formula & system & method & remark & result \\
\hline
a free-standing (100) film of 6 cation layers cut from polar orthorhombic (Pca21) ZrO2 & polar axis c, with 1 × (O replaced by 2 Cl) on each face per 26 Å² cell & r2SCAN+rVV10 & not checked against measurements; the k-mesh can miss a band edge & E_vac − E_CBM(bulk) averaged over both faces 4.16 eV \\
free-standing (112) slab of tetragonal (P42/nmc) Hf0.5Zr0.5O2 with 8 cation layers & indexed on a 3.6 × 3.6 × 5.2 Å cell, Hf and Zr in alternate planes, with 1 × (3 O replaced by 2 N) on each face per 37 Å² cell & one-shot HSE06 on r2SCAN+rVV10 orbitals and geometries & not checked against measurements; it may have no barrier to the lower form; only metastable; the k-mesh can miss a band edge & bulk-referenced EA on the higher-vacuum-level side of the slab 0.97 eV; χ (bulk CBM, lower-E_vac side) 0.89 eV \\
isolated slab with 6 metal-atom layers built from bulk P21/c HfO2 in the (110) orientation & without adsorbed species & HSE06 on r2SCAN+rVV10 geometries & not checked against measurements; the k-mesh can miss a band edge & E_vac − E_CBM(bulk) averaged over both faces 1.18 eV \\